Q: What does r2SCAN+rVV10 give for a hexagonal Hf3Al3C5 (0001)/orthorhombic YScO3 (001) junction?
A: The shortest distance across is 1.77 Å and the interface dipole is 1.37 eV.

Task: estimate the r2SCAN+rVV10 result for a tetragonal ZnGa2Se4 (001)/cubic C (100) junction, coincidence cell 2.
Answer: shortest distance across 1.95 Å

Task: estimate the r2SCAN+rVV10 result for a cubic Na (100)/cubic CoO (100) junction.
Answer: shortest distance across 2.36 Å and interface dipole -0.431 eV

Task: estimate the r2SCAN+rVV10 result for Fd-3m HfMo2(100) on P42/nmc HfO2(100).
Answer: shortest distance across 1.98 Å and interface dipole 0.706 eV